DFT results

## SnPbO2 (space group Pma2, #28), -1% (001) biaxial strain
LDA results
hole effective mass (harmonic mean over directions): 1.202 mₑ
strain energy E_s: 1.368 meV/atom
direction-averaged in-plane stress σ_ip (positive for tension): -1.320 GPa

## V2MnCrO8 (space group C2/m, #12), +0.5% (001) biaxial strain
PBE results
maximum site-projected spin moment: 3.638 μB
strain energy E_s: 0.403 meV/atom
direction-averaged in-plane stress σ_ip (positive for tension): 1.064 GPa

## cubic double perovskite AlSr2SbO6
PBE results
cell volume per atom: 12.1 Å^3/atom

## Ta2HfC3 (space group I4/mmm, #139), [100] axis strained uniaxially by +1.6%
MACE-MPA-0 (machine-learned potential) results
cell volume per atom: 11.7 Å^3/atom

## In2GaAlO6 (space group P-6m2)
MACE-MPA-0 (machine-learned potential) results
remark: without LO-TO splitting
highest optical phonon frequency at Γ: 685 cm⁻¹

## Ga6PAs2Sb3 (space group Pm, #6)
PET-MAD-S 1.6 (machine-learned potential) results
bulk modulus: 57 GPa

## GaInO3 (space group R3c, #161)
PBE results
mass per unit volume: 6.705 g/cm3
mean NN distance: 2.001 Å
lattice parameter a: 5.330 Å
c-axis lattice parameter: 14.04 Å
avg. NN distance at the Ga site (6 neighbors): 2.057 Å

## ordered CdSe0.75S0.25 (space group Pm-3m, #221), (001) biaxial strain, ε_∥ = +2%, ε_⊥ = 0
WC results
remark: doubtful
electronic density of states near the Fermi level (within about 0.2 eV): 0.159 states/eV per atom